Mg3Y2Si3N8 (Pm), neutral Y interstitial, 32-atom cell; r2SCAN meta-GGA; net spin magnetisation per cell 1 μ_B; largest single-site spin moment (m_max) 0.096 μ_B
BaAlBO3F2 (#176), neutral Al vacancy, 48-atom cell; DFT-LDA; net spin magnetisation per cell 3 μ_B; largest single-site spin moment (m_max) 0.676 μ_B
Tl2ReCl6 (#225), Cd atom occupying a Tl lattice site, 1 in 8; HSE06 hybrid DFT (remark: not the ground state); net spin magnetisation per cell 11 μ_B; largest single-site spin moment (m_max) 2.575 μ_B
barium zirconate (#140), Ta atom occupying a Zr lattice site, 1 in 8; HSE06 hybrid DFT (remark: doubtful); net spin magnetisation per cell 0.000 μ_B; largest single-site spin moment (m_max) 0.000 μ_B
VNbW2O10 (#99), neutral W self-interstitial, 28-atom cell; r2SCAN meta-GGA; net spin magnetisation per cell 2 μ_B; largest single-site spin moment (m_max) 0.714 μ_B
niobium pentoxide (#2), Ni atom occupying a Nb lattice site, 1 in 8; optB88-vdW; net spin magnetisation per cell 2.991 μ_B; largest single-site spin moment (m_max) 1.129 μ_B
huntite-type YAl3B4O12, Zn atom occupying an Al lattice site, 1 in 6; r2SCAN+rVV10; net spin magnetisation per cell 1 μ_B; largest single-site spin moment (m_max) 0.132 μ_B
ferric oxide (#167), Ti atom occupying a Fe lattice site, 1 in 16; HSEsol; net spin magnetisation per cell 54 μ_B; largest single-site spin moment (m_max) 4.108 μ_B